Within transition-state theory on r2SCAN+rVV10, tetrakis(dimethylamido)hafnium adsorbed on a full inhibitor layer of 3-hexyne (bound by hexyne → C6H9* + ½ H2; 2.7 per nm²) on Cu (111), bare (1.48 nm² periodic slab model) (remark: not checked against measurements; with estimated vibrations) is found to have a log10 of the rate constant of molecular desorption in s⁻¹ (150 °C) of 12.3.
the gas-phase dissociation ZnMe2(SMe2) → ZnMe(SMe2) + CH3 was studied in r2SCAN-D4//ωB97X-D3(BJ) (remark: not checked against measurements), where its bond dissociation energy at 0 K equals 2.92 eV.
Within HSE, interstitial H near the interface of Al2O3 on Al0.25Ga0.75N(0001) (1.4 Å into the amorphous Al2O3 from interface 1, the Ga face, (0001), of Al0.25Ga0.75N against Al2O3, bonded to 1 H at charge +1, bonded to 1 Al + 1 Ga at charge -1, Fermi level at the VBM of Al0.25Ga0.75N, against H2 molecules) (remark: one site in one model; its depth differs with its charge; not checked against measurements) is found to have a formation energy (charge -1) of 4.15 eV.
B on Si's site next to interstitial Cu in alpha-quartz SiO2 [P3221] (charge 0, C1 symmetry, local vibrational mode: the 2nd highest of 4, in a phonon gap) was studied in r²SCAN, where its share of the mode's kinetic energy (on an O 1.51 Å from the defect's B) equals 0.04, its share of the mode's kinetic energy (on a nearby Si, the 3rd highest in share of 3 such) equals 0.03 and its angle of the motion from the c axis (for the defect's B) equals 30 degrees.
Within BEEF-vdW on rescaled rev-vdW-DF2 geometries, substitutional Mo at a site 2.3 Å below the Pt(111) surface (remark: the same calculation in rev-vdW-DF2 missed its lab check on pure metals) is found to have a substitution energy (Mo taken from solid Mo, Pt returned to solid Pt) of -1.79 eV and a segregation energy (from the like site 4.6 Å deep, negative if this site is favored) of -0.13 eV.
Within GGA-PBEsol, the fcc Ir(111) / Si-terminated fluorite CoSi2(111) junction (written bottom/top, 13:7 surface unit cells matched, mismatch strain up to 0.7%, each crystal twisted by 5° from the previous one (close-packed rows)) (remark: the same calculation in r2SCAN missed its lab check; an idealized interface) is found to have a work of adhesion (between the lower Ir and the upper CoSi2) of 4.04 J/m².
Sc segregant at the Σ11 (113)[1-10] STGB in fcc Rh (A = 0.84 nm² per solute) was studied in GGA-PBEsol (remark: only its sign in r2SCAN was checked against measurements), where its Rice-Wang change in the work of separation per solute atom (negative if embrittling) (solute at its most stable site on either fracture surface) equals -0.52 eV.
An O atom (neighbours Zn at 1.86 Å (which has 3 O), Ga at 1.93 Å (4 O), Ga at 1.98 Å (5 O); 3.73 Å from the defect) at an O vacancy (charge +2; the missing O was bonded to 2 In and 1 Zn; nearest metals In at 2.5 Å, Zn at 2.6 Å, In at 2.7 Å, Ga at 3.3 Å and Ga at 3.6 Å) in amorphous InGaZnO4 of low density (4.75 g/cm³) was studied in r2SCAN ΔSCF (remark: not checked against measurements; a learned potential made the glass; the structure isn't a minimum in HSE06; includes a lasting rearrangement of the glass; without the cell's charged background, about 0.2 eV higher per unit of positive charge), where its core-level O 1s binding-energy shift (relative to its element's mean in the defect-free film) equals 0.70 eV.
Within r²SCAN, substitutional W on an Ga site with added H near the amorphous Al2O3/amorphous InGaZnO4 interface (0.5 angstroms inside the InGaZnO4 (amorphous) from interface 1) (remark: one site in one model; includes a wider rearrangement of the stack; the passivant doesn't stay bonded at the defect; not checked against measurements) is found to have a binding energy (positive if bound) relative to interstitial H 4.7 Å into the amorphous InGaZnO4 (Fermi level at the VBM of amorphous InGaZnO4) of -1.12 eV, a binding energy (positive if bound) relative to interstitial H 4.7 Å into the amorphous InGaZnO4 (Fermi level at mid-gap of amorphous InGaZnO4) of -1.12 eV and a binding energy (positive if bound) relative to interstitial H 4.7 Å into the amorphous InGaZnO4 (Fermi level at the CBM of amorphous InGaZnO4) of -1.12 eV.
a free-standing (100) film of 6 cation layers cut from polar orthorhombic (Pca21) ZrO2 (polar axis c, with 2 HCl taken up on each face per 26 Å² cell) was studied in r2SCAN+rVV10 (remark: not checked against measurements), where its mean cation Bader charge in cation layer 1 (counted from the surface, mean of both faces) equals 2.64 e, its mean cation Bader charge in cation layer 2 (counted from the surface, mean of both faces) equals 2.68 e and its mean cation Bader charge in cation layer 3 (counted from the surface, mean of both faces) equals 2.68 e.
Within r2SCAN+rVV10, NH3 adsorbed on bare GaN(10-10) (coverage 1.01 per nm², intact) (remark: not checked against measurements) is found to have an adsorption energy (negative if bound) of -1.65 eV.
Within r²SCAN, interfacial N at coincident Mo(001)/TiN(001) (1 solute per 0.79 nm², 8:9 surface unit cell match, twist angle 45°, TiN strain -0.7% and -0.7%) (remark: not checked against measurements; an idealized interface, with no sites tried inside the TiN) is found to have a segregation energy from an interstitial site in bulk Mo (negative if bound) (most stable site) of -1.90 eV.
Within harmonic transition-state theory on r2SCAN+rVV10//rev-vdW-DF2, SiFN(CH3)2* → N(CH3)2* + SiF* on Si-terminated C54-TiSi2(111) (remark: the same calculation in rev-vdW-DF2 missed its lab check on barriers) is found to have a log10 of the forward rate constant in s⁻¹ (200 °C) of 6.7, a log10 of the forward rate constant in s⁻¹ (300 °C) of 7.7 and a log10 of the forward rate constant in s⁻¹ (400 °C) of 8.5.
A free-standing 1.09 nm thick (111) film of RuSi [Pm-3m] (13 atomic layers, both faces Si-terminated, 300 K, current along [10-1]) was studied in PBEsol + non-self-consistent spin-orbit coupling on rescaled r2SCAN geometries (remark: not checked against measurements), where its ballistic conductance per width (Fermi level shifted by -0.2 eV) equals 8.33 G₀/nm, its ballistic conductance per width (Fermi level shifted by -0.1 eV) equals 7.38 G₀/nm, its ballistic conductance per width (Fermi level shifted by +0.1 eV) equals 6.17 G₀/nm and its ballistic conductance per width (Fermi level shifted by +0.2 eV) equals 6.09 G₀/nm.
Within scalar-relativistic Hartree-Fock, an isolated neutral Ne–Mn atom pair (collision treated classically, repulsive wall only, lowest state found, as a function of relative translational energy) (remark: not checked against measurements) is found to have a momentum-transfer cross section (at 100 eV) of 2.69 Å², a momentum-transfer cross section (at 300 eV) of 1.40 Å², a momentum-transfer cross section (at 1000 eV) of 0.658 Å² and a momentum-transfer cross section (at 3000 eV) of 0.296 Å².
Within r2SCAN-D4/SMD//B3LYP-D4, the aqueous cleavage of the Si-Si bond of SiH2(OH)-SiH2SiH3 (a cluster model of silicon) by water (3 further explicit waters, in pure water, an alternative to the lowest path found, associative path) (remark: this method missed its lab check) is found to have a Gibbs energy barrier at 25 °C (largest rise from the reactants or any minimum reached first) of 90.0 kJ/mol.
Within transition-state theory on ωB97M-V//PBE0-D3(BJ), the gas-phase reaction Zn(NMe2)2 → ZnH(NMe2) + MeN=CH2 (remark: not checked against measurements) is found to have a log10 of the high-pressure rate constant in s⁻¹ (200 °C) of -6.1, a log10 of the high-pressure rate constant in s⁻¹ (300 °C) of -2.6 and a log10 of the high-pressure rate constant in s⁻¹ (400 °C) of -0.1.
As substituting for C (AsC) in 3C-silicon carbide [No. 216] (defects of charge +1 at 1×10²⁰ cm⁻³, 300 K, single-mode relaxation time approximation, no scattering by free electrons or holes) was studied in r2SCAN + T-matrix and Boltzmann transport (remark: this method missed its lab check on dopants that give free carriers; the defect's scattering is probably a little low; may not be converged in the phonon mesh), where its phonon frequency (below which 50% of the heat is carried) equals 2.1 THz and its phonon mean free path (below which 50% of the heat is carried) equals 2200 nm.
Within DD-PBE0 on HSE06 geometries, Cu substituting for Ti (CuTi) in anatase titanium dioxide (charge -1, spin 1, about D2d symmetry, nucleus: Ti with 6 O at 1.87 to 1.98 Å, 3.74 Å from the atom with the most spin, mean of 4 alike) (remark: not checked against measurements) is found to have a quadrupole coupling eQVzz/h of ⁴⁷Ti of -9.18 MHz.
Within PBE0-D3(BJ), the gas-phase reaction Hf(NEtMe)(OMe)3 → Hf(NEtMe)(OMe)2 + OMe is found to have a Hf-O distance to the leaving ligand in the reactant of 1.920 Å, a total Wiberg-Mayer bond order to the leaving ligand of 0.95, a relaxed force constant of the bond that breaks of 386 N/m, a Bader charge on the leaving ligand in the reactant of -0.68 e and an electronic dissociation energy to unrelaxed fragments of 507 kJ/mol.
Within RPBE, an ordered alloy with Be on 1 of 8 Al sites in aluminum nitride [No. 186] (hexagonal wurtzite, P3m1-symmetric Al7BeN8 cell with no net charge, shear deformation in the (10-10)[-12-10] system, otherwise stress-free) is found to have a true shear stress (at 1.4% shear strain) of 1.22 GPa, a true shear stress (at 3.5% shear strain) of 3.10 GPa, a true shear stress (at 7% shear strain) of 6.31 GPa, a true shear stress (at 10.5% shear strain) of 9.28 GPa, a true shear stress (at 14% shear strain) of 11.8 GPa and a true shear stress (at 17.5% shear strain) of 13.9 GPa.
Within HSE, N on Si's site with added H near the interface of Al2O3 on Si(001) (3.5 Å into the Si from interface 1, the upper (001) face of Si against Al2O3) (remark: one site in one model; includes a wider rearrangement of the stack; the passivant doesn't stay bonded at the defect; not checked against measurements) is found to have a binding energy (positive if bound) relative to interstitial H 7.9 Å into the Si (Fermi level at the VBM of Si) of 1.19 eV.
Within transition-state theory on CCSD(T)//PBE0-D3(BJ), the gas-phase reaction Ga(NEt2) → GaH + EtN=CHMe (remark: not checked against measurements; the saddle lies below the separated products) is found to have a log10 of the high-pressure rate constant in s⁻¹ (200 °C) of -1.1, a log10 of the high-pressure rate constant in s⁻¹ (300 °C) of 1.6 and a log10 of the high-pressure rate constant in s⁻¹ (400 °C) of 3.5.
One impact of a neutral 25 eV Ar atom on bare W(110) (incident along the normal, on a line that passes 1.57 Å from W at the top and 1.69 Å from W at the top, slab at 0 K, depths below the host's highest atom, negative above it) was studied in r2SCAN molecular dynamics (remark: one trajectory, not a mean), where its distance from the projectile to its nearest atom (at 35 fs) equals 1.79 Å, its distance from the projectile to its nearest atom (at 61.9 fs) equals 2.18 Å, its distance from the projectile to its nearest atom (at 78.2 fs) equals 2.79 Å, its distance from the projectile to its nearest atom (at 91.7 fs) equals 3.19 Å, its distance from the projectile to its nearest atom (at 117.5 fs) equals 4.12 Å and its distance from the projectile to its nearest atom (at 130.5 fs) equals 4.64 Å.
Within HSE06 on r2SCAN+rVV10 geometries, (Mg, Hf)-codoped GaN in the rocksalt structure (4.17% and 4.17% of cation sites, respectively) (fully relaxed, single Ga44Mg2Hf2N48 SQS) (remark: this method missed its lab check) is found to have a theoretical band gap (counting any defect levels) of 2.01 eV.
Within GGA-PBEsol, polar orthorhombic HfO2 (space group 29) with cation-site Al at 6.25% and compensating O vacancies on 1.56% of the O sublattice (fully relaxed, one Hf30Al2O63 SQS, lowest unconstrained polarization switching pathway found for 32 f.u.) (remark: not checked against measurements; may be too low; the saddle is unconfirmed) is found to have a switching barrier of 37.7 meV per formula unit.
The reaction [C5H6O2]H* + HfCl4 → [C5H6O2]HfCl3* + HCl at a full inhibitor layer of acetylacetone (enol) (bound by Hacac → C5H7O2* + ½ H2; 2.5 per nm²) on bare Ru(0001) (1.57 nm² cell, gas at 10 Pa) was studied in transition-state theory on rev-vdW-DF2//r2SCAN+rVV10 (remark: not checked against measurements; with estimated vibrations), where its log10 of the net rate per site in s⁻¹, ignoring competing reactions (150 °C) equals -4.6, its log10 of the net rate per site in s⁻¹, ignoring competing reactions (250 °C) equals -3.8 and its log10 of the net rate per site in s⁻¹, ignoring competing reactions (350 °C) equals -3.3.
Within HSE06 (relaxed in HSE06), interstitial H in amorphous In-Ga-Zn oxide (In:Ga:Zn = 2:3:1) (174-atom sample no. 5) (remark: a learned potential made the glass; the activation energy is too high, to judge by measurements) is found to have a long-range migration barrier from the deepest site (charge +1) of 1.56 eV.
Within HSE06 on r2SCAN geometries, an O atom (bonded to 3 In and 1 Ga; 3.54 Å from the defect) at interstitial H (charge -1; as H on metal; nearest metals Ga at 1.6 Å, Ga at 2.0 Å, Ga at 2.8 Å, In at 3.2 Å and In at 3.2 Å) in non-crystalline In-Ga oxide of metal composition In:Ga = 1:1 (remark: such values missed their lab check; a learned potential made the glass; usually not the lowest form at this charge) is found to have a quadrupole coupling C_Q of ¹⁷O of -2.54 MHz.
The Al-Au pair (AlSi–AuSi) in diamond cubic silicon [No. 227] (charge +1, spin 1/2, about Cs symmetry, nucleus: Si with 4 Si at 2.35 to 2.36 Å, 3.77 Å from the atom with the most spin) was studied in DD-PBE0 on HSE06 geometries (remark: the isotropic part lacks core polarization), where its isotropic ²⁹Si hyperfine coupling a equals -8.09 MHz and its axial ²⁹Si hyperfine coupling b (A∥ = a + 2b) equals -3.03 MHz.
Within B2GP-PLYP-D3(BJ)//ωB97X-D3(BJ), the gas-phase dissociative ionization e⁻ + SiMe2(OH) → SiMe(OH) + CH3⁺ + 2 e⁻ (remark: not checked against measurements) is found to have a thermochemical threshold energy at 0 K of 11.99 eV.
Mo(PF3)2 adsorbed on Mo(110) was studied in rev-vdW-DF2 (remark: some starts fell apart, so it may be short-lived), where its shortest bond from adsorbate Mo to surface Mo equals 2.43 Å, its shortest bond from adsorbate P to surface Mo equals 2.29 Å, its Mo-P bond length within the adsorbate equals 2.94 Å, its longest F-P bond length within the adsorbate equals 1.71 Å and its Mo-F bond length within the adsorbate equals 2.32 Å.